With r2SCAN on HSE06 geometries, we obtain for N incorporated on the O sublattice neighboring an O-site vacancy (NO–VO) in wurtzite zinc oxide (space group P63mc, hexagonal) (charge 0, spin 1/2, about Cs symmetry, nucleus: O with 4 Zn at 1.94 to 1.99 Å, 1.94 Å from the atom with the most spin, mean of 2 alike, the higher in isotropic coupling's size of 2 such) (remark: this charge is never the stable one) an eQV_zz/h at the ¹⁷O nucleus of -0.86 MHz and a Voronoi spin population of the atom of 0.026 electrons. Calculations on the reaction Si-C + NH3 → Si-NH2 + H-C of one molecule with one Si-C bond in organosilicate glass (SiCOH) with 25% of the bridging O atoms replaced by CH2 (Si32C16O48H32 supercell) (at one 1.88 Å bond picked for a low transition state, with the attacked Si bonded to 1 O and 3 C, and the leaving C to 2 H and 2 Si at angles of 103°, 112° and 120° to the bond) with r2SCAN+rVV10 (remark: the glass is a bond-switching model) yield a zero-point correction ΔE_ZPE for the intact molecule adjacent to the bond before reaction (vs. isolated molecule and pristine glass) of 0.14 eV, a ZPE correction to the barrier measured from the separated reactants (free gas and empty glass) of 0.03 eV and a zero-point energy correction to the reaction energy (relative to the free gas and the empty glass) of 0.08 eV. With HSE06 on r2SCAN geometries, we obtain for an H atom (neighbours Zn at 1.76 Å (which has 4 O), Zn at 1.89 Å (4 O); nearest O at 2.27 and 2.30 Å) with the most spin in its sphere at interstitial H (charge 0; as H on metal; nearest metals Zn at 1.8 Å, Zn at 1.9 Å, Ga at 2.5 Å, Ga at 3.2 Å and Zn at 3.5 Å) in a-GaZnO (Ga:Zn = 1:1) (remark: a learned potential made the glass; the structure isn't a minimum in HSE06; this form is never the stable one in HSE06) a local s spin magnetization inside the PAW sphere of 0.242 electrons. Calculations on the Al(CH3CH(CH2)CH3)2Br surface species on the Al-terminated (110) facet of γ-phase TiAl with rev-vdW-DF2 (remark: this method missed its lab check; some starts fell apart, so it may be short-lived) yield a surface binding energy of the adsorbate, Eb (negative if bound) of -1.54 eV and a ΔE_form (ref. Al(s), HBr(g), CH4(g), H2(g)) of 2.46 eV. With HSE06-D3(BJ)//r2SCAN+rVV10, we obtain for the reaction O-H* + HfCp2Me2 → O-Hf(C5H5)Me2* + CpH (HfCp2Me2 = bis(cyclopentadienyl)dimethylhafnium) on a-Al2O3 slab with 7.2 surface OH per nm² (1.11 nm² cell) (remark: r2SCAN+rVV10 missed its lab check on barriers; a lower path may exist; one patch of a glass that a learned potential made; the slab has a lower form) a transition-state level, with the zero of energy at the separated reactants of -0.27 eV. Calculations on the 4H polytype of SiC (P6₃mc) with boron substituted for 2.08% of its carbon atoms (1.0×10²¹ dopants per cm³) (periodic array of neutral dopants, site beside 4 Si (quasi-cubic), at the undoped r2SCAN lattice, site symmetry 3m, no spin-orbit coupling) with HSE06 on r2SCAN geometries (remark: not checked against measurements; another form is close in energy, and other methods may prefer it; its carriers are neither clearly free nor bound) yield an EC(doped) − EC(undoped) with the host cores aligned of 0.064 eV, a Bloch character retained by the conduction band edge of 99 %, a boron character of the conduction band edge of 0.5 % and a conduction-band-edge spin splitting ΔEc (minority − majority) of 0.008 eV. With optB86b-vdW, we obtain for a parallel bilayer of HfSe2 on ZrSe2 sliding from AbC AbC to AbC BcA stacking (sites lettered from the bottom, anions in capitals, strained to a common lattice) (remark: not checked against measurements; sensitive to the choice of valence shells) an interlayer binding energy (in AbC AbC stacking) of 22.99 meV/Å², a sliding barrier (out of AbC AbC stacking) of 37.34 meV per unit cell, a sliding barrier per area (out of AbC AbC stacking) of 3.074 meV/Å², a sliding barrier (out of AbC BcA stacking) of 2.46 meV per unit cell and a peak interlayer shear stress (out of AbC AbC stacking) of 544 MPa. Calculations on gaseous TiCpH(NMe2)2 with PBE0-D3(BJ) yield a dipole moment of 1.60 D, a HOMO level of -6.07 eV, a calculated HOMO–LUMO gap of 5.15 eV, a ZPE of 670.7 kJ/mol, a S° at T = 298 K of 500 J/(mol K) and a harmonic wavenumber of the strongest infrared band of 2971 1/cm.